DFT results

trigonal ordered In₀.₅Ga₀.₅P in No. 156, -1.6% uniaxial strain along [0001] by PBE0@PBE -> theoretical band gap 2.04 eV; vs expt.: unstrained In0.5Ga0.5P (phase not stated): band gap = 1.8 eV
hexagonal GaVTe₄ in No. 187 by DFT (LDA) (remark: doubtful: the cell's symmetry or starting geometry may have kept it from a lower structure) -> net moment 0.14 μB/atom
cubic PbTiO₃ in No. 221, on the lattice of PbZrO3 by DFT-PBEsol -> mean distance to the nearest neighbour 2.238 Å, mean distance from the Ti site to its 6 nearest neighbours 2.067 Å
AlB2-type BaGa₂ by DFT-PBEsol -> bulk modulus 41 GPa
tetragonal In₂AlAs₃ in No. 119 by DFT (LDA) (remark: doubtful: the gap is so narrow that the bands may be crossed or inverted) -> theoretical smallest direct gap 0.137 eV
rhombohedral ordered Sn₀.₅Ge₀.₅ in No. 166, -4.5% biaxial strain in the (11-20) plane by PET-OMat-S (machine-learned potential) -> energy relative to the unstrained cell 33.45 meV/atom, mean in-plane stress, positive in tension -3.727 GPa
Na3N in P6/mmm, +3.38% shear strain between [0001] and [1-100] by DFT-PBE (remark: doubtful) -> density of states within about 0.2 eV of the Fermi level 0.102 states/eV per atom
Co3NiC2 in Pm, +1.2% biaxial strain in the (001) plane by SCAN -> density of states within about 0.2 eV of the Fermi level 0.567 states/eV per atom